formula	space group	case	theory	remark	result
bare β-Si3N4(0001)	-	reaction MeOH → OMe* + H* (dissociative adsorption), periodic cell with a 1.50 nm² cross section	r2SCAN+rVV10	-	highest occupied level of the slab (before the step, relative to vacuum) -6.21 eV; lowest unoccupied level of the slab (before the step, relative to vacuum) -3.34 eV; change in the cell's outward dipole (with the products adsorbed, from the surface before the step) 0.22 e Å
the gas-phase dissociative ionization e⁻ + MoHF4 → MoHF3 + F⁺ + 2 e⁻	-	-	ωB97M-V//ωB97X-D3(BJ)	not checked against measurements	thermochemical threshold energy at 0 K 21.22 eV
Σ = 33 (714) symmetric tilt boundary about the [11-2] axis in fcc Ir	-	-	DFT (r2SCAN)	-	radius of the largest interstitial hole, to the nearest nucleus 2.29 Å
sapphire (Al2O3)	-	P substituting for Al, overall spin moment 1 μB when the defect charge is -1, 0 μB when it is -2	r2SCAN + one-dimensional multiphonon theory with HSE06 coupling	such values missed their lab check badly, and real capture can be far faster	direct multiphonon capture cross-section at 300 K (electron capture at charge -1) 6.5e-18 cm²
amorphous In-Ga-Zn oxide (In:Ga:Zn = 2:1:2)	-	O atom (bonded to 2 In and 1 Zn; 1.58 Å from the defect) at interstitial H (charge +1; as a hydroxyl; nearest metals In at 2.5 Å, In at 2.7 Å, In at 2.8 Å, Zn at 2.8 Å and In at 2.9 Å)	HSE06 on r2SCAN geometries	such values missed their lab check; a learned potential made the glass; includes a lasting rearrangement of the glass; the sign means little, as η is near 1	quadrupole coupling C_Q of ¹⁷O 4.87 MHz
one chlorine atom introduced into the amorphous Ru50Ta50 structure	-	in one cell, at the highest saddle of the easiest endless path, with nearby atoms Ru 2.24, Ta 2.32, Ta 2.36, Ta 2.37, Ru 2.68, Ta 2.92 Å away	DFT (r2SCAN)	a learned potential made the glass	Bader charge of Cl -0.89 e; rough partial volume of Cl 20.1 Å³; largest displacement of a host atom (one of Ta) 0.63 Å
diamond cubic Si	Fd-3m	Al on Si's site next to Al on Si's site, charge -1, spin 1/2, about D3d symmetry, nucleus: Si with 4 Si at 2.35 to 2.36 Å, 7.59 Å from the atom with the most spin, mean of 6 alike	r2SCAN on HSE06 geometries	the isotropic part lacks core polarization	isotropic ²⁹Si hyperfine coupling a -3.69 MHz; axial ²⁹Si hyperfine coupling b (A∥ = a + 2b) -0.92 MHz
bare TiN(100)	-	reaction AlHMe2 → C2H6Al* + H* (by C-H scission, with the H going to the surface's N; AlHMe2 = hydridodimethylaluminium), 1.16 nm² cell, gas at 10 Pa	transition-state theory on optB88-vdW//r2SCAN+rVV10	r2SCAN+rVV10 missed its lab check on sticking probabilities; the product can fall back, so it assumes a further step that takes 1 s; with estimated vibrations	log10 of the net rate per site in s⁻¹, ignoring competing reactions (150 °C) -17.0; log10 of the net rate per site in s⁻¹, ignoring competing reactions (250 °C) -13.9; log10 of the net rate per site in s⁻¹, ignoring competing reactions (350 °C) -11.8; log10 of the net rate per site in s⁻¹, ignoring competing reactions (450 °C) -10.3
hexane adsorbed on α-cristobalite SiO2(101) with 4.9 single silanols per nm²	-	coverage 0.61 per nm², intact	r2SCAN+rVV10	this method missed its lab check	adsorption energy (negative if bound) -0.50 eV
zircon-type HfSiO4	-	Ga substituting for Hf	DFT (r2SCAN)	-	Bader charge of the Ga atom (defect charge +1) 2.09 e; Bader charge of the Ga atom (defect charge -1) 2.09 e; Bader charge of the Ga atom (defect charge -2) 1.52 e; Bader charge of the Ga atom (defect charge -3) 0.91 e
the product complex of the gas-phase ligand exchange Ti(CH3)Cl3 + Al(CH3)3 → Ti(CH3)2Cl2 + Al(CH3)2Cl	-	singlet	r2SCAN-D4//ωB97X-D3(BJ)	not checked against measurements	enthalpy at 298 K relative to the separated reactants -62.4 kJ/mol
two-atom system of uncharged B and Cd in free space	-	lowest-energy spin-unrestricted solution found	scalar-relativistic Hartree-Fock	unlike r2SCAN's	net number of unpaired spins (0.6 Å apart) 3; net number of unpaired spins (0.7 Å apart) 3; net number of unpaired spins (0.8 Å apart) 3